Computed values

formula & symmetry & method & result \\
\hline
Ca3Pd5Zn6 & #59 & r2SCAN & E_form -0.59 eV/atom \\
Ba3NpF10 & #63 & r²SCAN+U & mean atomic volume 16.8 Å³/atom \\
V3Mo2Mn & Cmmm & r2SCAN & E_form -0.12 eV/atom \\
Ba6Mg23In & #225 & r2SCAN & mean atomic volume 30.3 Å³/atom \\